non-crystalline In–Ga–Zn oxide with [In]:[Ga]:[Zn] = 2:1:3, O atom (neighbours Zn at 1.96 Å (which has 4 O), In at 2.17 Å (6 O), In at 2.20 Å (6 O), In at 2.22 Å (6 O)), quenched structure 1, no defects by HSE06 ΔSCF on r2SCAN geometries (remark: not checked against measurements; a learned potential made the glass) -> core-level O 1s binding-energy shift (relative to its element's mean in the defect-free film) 0.21 eV
non-crystalline In–Ga–Zn oxide with [In]:[Ga]:[Zn] = 5:1:6, O atom (bonded to 2 In and 1 Ga; 3.94 Å from the defect) at an O vacancy holding one H (charge -1; as H on metal; the missing O was bonded to 2 In and 2 Zn; nearest metals Zn at 1.8 Å, In at 2.0 Å, Zn at 2.3 Å, In at 2.7 Å and In at 3.7 Å) by DFT-r2SCAN (remark: not checked against measurements; a learned potential made the glass; it may ionize in a larger cell; metals trap two of the electrons, and in HSE06 such forms are almost never as stable as charge +1; without the cell's charged background, about 0.2 eV higher per unit of positive charge; with the core hole its sign may differ) -> initial-state O 1s binding-energy shift (relative to its element's mean in the defect-free film) -0.38 eV, initial-state O 1s binding-energy shift (relative to the same atom without the defect) -0.15 eV
*CH3O → *CH3 + *O on the Si/Ti-terminated Ti5Si3(0001) facet by harmonic transition-state theory on RPBE//rev-vdW-DF2 (remark: its magnetic state may differ from rev-vdW-DF2's; the program warned about an electronic state; an adsorbed atom has sunk below the surface) -> log10 of the backward rate constant in s⁻¹ (300 °C, per site at unit coverages) -13.7
O impurity at the hcp Ru (11-24)[1-100] symmetric tilt GB, solute concentration per unit boundary area: 1.55 nm⁻² by RPBE (remark: the same calculation in r2SCAN missed its lab check) -> segregation energy from its most stable site in bulk Ru (negative if bound) (most stable site) -1.83 eV
atomic H adsorbed on Al/Ni-terminated NiAl(110) precovered with 5.3 CH3 per nm², in-plane cell area 0.94 nm² by rev-vdW-DF2 (remark: this method missed its lab check on clean surfaces) -> formation energy (against H2(g)) -0.32 eV, change in adsorption energy from the clean surface (positive if weaker) -0.02 eV
a-SiO2 with CH3 bonded to surface Si at 4.1 groups/nm², C atom (in C4F5; bonded to F and 2 C) of reacted hexafluorobutadiene (split into C5H3F5 (with CH3 from the slab, with no bond to the surface) and F (on Si)), adsorbed at a surface density of 0.69 × 10¹⁴ per cm² by r2SCAN on r2SCAN+rVV10 geometries (remark: one small patch, and a learned potential made the glass; other products may be lower) -> Bader charge of C (ground state) 0.58 e, Bader charge of C (with the core hole, counting its charge) -0.41 e, adsorbate's gain of Bader electrons with the core hole (which overstates the charge transfer) 0.18
4H-SiC(0001) with one Si–OH bond at every outermost Si atom, band of the bend of OH bonded to Si (2 modes per cell) at the reacting site after the step O-H* + SiMe3(NMe2) → O-SiMe3* + HNMe2, in-plane cell area of 1.0 nm² by r2SCAN+rVV10 (remark: an idealized termination; the product may have lower forms) -> harmonic wavenumber of the band's lowest mode 934 cm-1, harmonic wavenumber of the band's highest mode 954 cm-1
a shorted capacitor of wurtzite AlN (0001) between Ta(110) electrodes, 8 cation planes thick, bcc Ta strained to fit the film, abrupt single-domain model by TASK on r2SCAN+rVV10 geometries (remark: the same calculation in HSE06 missed its lab check) -> electron barrier (interface that the polarization points away from) 2.71 eV, electron barrier (interface that the polarization points toward) 3.51 eV, hole barrier (interface that the polarization points away from) 3.32 eV, hole barrier (interface that the polarization points toward) 2.52 eV